Computed values

hybrid DFT (HSE06) gives O-vacancy defect in an a-In-Ga-O film composition of In:Ga = 1:2 (atomic) (average of 6 O sites with 3 nearest-neighbor Ga) (remark: a learned potential made the glass; not checked against measurements; the RPA puts such levels lower in energy; some of its traps are shallow in r2SCAN, and may ionise in a larger cell) a (0/+2) transition level below the conduction band of -0.08 eV, a CTL (+2/0) depth from the CBM, including any downhill hop at each charge of -0.19 eV and an ε(+2/0) below the CBM, with both charge states at the same site of -0.01 eV.

rev-vdW-DF2 predicts that the Cl2 adsorption complex on clean Rh(111) (coverage 1.01 per nm², reacted: split into 2 × Cl (on Rh), 1 Cl-Cl bond opened) has a shortest bond from adsorbate Cl to surface Rh of 2.42 Å.